First-principles data

Q: What does r2SCAN+rVV10 shifted to the HSE06 gap give for rhombohedral K$_{3}$Er$_{3}$NpS$_{8}$ in R$\bar{3}$m, #166?
A: The long-wavelength refractive index is 2.09, the optical permittivity ε$_{opt}$ is 4.36, the optical constant n at 589 nm is 2.16, the birefringence in the long-wavelength limit is 0.140, the birefringence at a wavelength of 589 nm is 0.170 and the Abbe coefficient is 19.

Q: What does r2SCAN+U+rVV10 shifted to the HSE06 gap give for K2MoI2Cl4 in C2/m?
A: The long-wavelength refractive index is 2.01, the optical permittivity ε$_{opt}$ is 4.05, the optical constant n at 589 nm is 2.12, the birefringence in the long-wavelength limit is 0.104, the birefringence at a wavelength of 589 nm is 0.128 and the threshold energy for direct absorption of 1 per micrometer is 1.66 eV.

Task: estimate the r2SCAN+U shifted to the HSE06 gap result for CrVO3 in P1.
Answer: long-wavelength refractive index 2.34, optical permittivity ε$_{opt}$ 5.49, optical constant n at 589 nm 2.49, birefringence in the long-wavelength limit 0.053, birefringence at a wavelength of 589 nm 0.102 and threshold energy for direct absorption of 1 per micrometer 2.59 eV

Task: estimate the r2SCAN shifted to the HSE06 gap result for LaSnSbO6 in P312, No. 149.
Answer: long-wavelength refractive index 1.87, optical permittivity ε$_{opt}$ 3.50, optical constant n at 589 nm 1.90, birefringence in the long-wavelength limit 0.027, birefringence at a wavelength of 589 nm 0.028 and Abbe coefficient 44

Q: What does r2SCAN shifted to the HSE06 gap give for cubic GdAlO$_{3}$ (gadolinium aluminate) in Pm$\bar{3}$m, #221?
A: The long-wavelength refractive index is 2.04, the optical permittivity ε$_{opt}$ is 4.18, the optical constant n at 589 nm is 2.08, the Abbe coefficient is 38, the threshold energy for direct absorption of 1 per micrometer is 4.59 eV and the computed offset of the absorption onset above the band gap is 0.07 eV.

Q: What does r2SCAN+rVV10 shifted to the HSE06 gap give for orthorhombic Sn$_{4}$SeS$_{3}$ in Pmn2$_{1}$, #31?
A: The long-wavelength refractive index is 3.54, the optical permittivity ε$_{opt}$ is 12.6, the optical constant n at 589 nm is 4.55, the birefringence in the long-wavelength limit is 0.528, the birefringence at a wavelength of 589 nm is 1.411 and the threshold energy for direct absorption of 1 per micrometer is 0.94 eV.

Task: estimate the r2SCAN shifted to the HSE06 gap result for orthorhombic Cm$_{3}$SbO$_{7}$ in Cmcm, #63.
Answer: long-wavelength refractive index 2.06, optical permittivity ε$_{opt}$ 4.26, optical constant n at 589 nm 2.11, birefringence in the long-wavelength limit 0.009, birefringence at a wavelength of 589 nm 0.011 and Abbe coefficient 33

Task: estimate the r2SCAN shifted to the HSE06 gap result for Li3Mn2US6 in C2/m, No. 12.
Answer: long-wavelength refractive index 2.60, optical permittivity ε$_{opt}$ 6.75, optical constant n at 589 nm 3.10, birefringence in the long-wavelength limit 0.245, birefringence at a wavelength of 589 nm 0.565 and threshold energy for direct absorption of 1 per micrometer 2.19 eV